crystal & symmetry & system & functional & remark & highest optical phonon frequency at Γ [1/cm] \\
\hline
ordered Ta$_{0.25}$Nb$_{0.75}$N & Pmm2, no. 25 & - & DFT (PBE) & without LO-TO splitting & 588 \\
ordered Sn$_{0.5}$Ge$_{0.5}$O & P4/nmm, no. 129 & (001) biaxial strain, ε = +3% & rev-vdW-DF2 & without LO-TO splitting & 493 \\
Ge4S7Se & R3m & - & DFT (PBE) & without LO-TO splitting & 339 \\
Sn3C2Ge & P3m1 & - & PET-OMat-S (machine-learned potential) & without LO-TO splitting & 614 \\
ordered Sn$_{0.5}$Ge$_{0.5}$ & P6$_3$mc, no. 186 & +0.8% axial strain in the [11-20] direction & PET-OMat-S (machine-learned potential) & without LO-TO splitting & 220 \\
ordered Si$_{0.125}$Ge$_{0.875}$ & P-43m, no. 215 & (111) biaxial strain, ε = +0.8% & DFT (PBEsol) & without LO-TO splitting & 378 \\
sodium arsenide (Na$_3$As) & P6$_3$/mmc, no. 194 & - & DFT-LDA & without LO-TO splitting & 224 \\
intermetallic RePt$_9$ & P-6m2, no. 187 & - & GFN1-xTB (tight binding) & doubtful: it relaxed to a cell whose proportions differ from the given one's by over 8%; without LO-TO splitting & 118 \\